Computed values

rhombohedral BiTlS2 (R-3m, #166), holes in the valence band; HSE06 + SOC; peak relaxation-time-normalized power factor at 300 K with S at least 100 μV K⁻¹ in absolute value 1.4 ×10¹⁰ W/(m K² s); peak relaxation-time-normalized power factor at 600 K with S at least 100 μV K⁻¹ in absolute value 36 ×10¹⁰ W/(m K² s)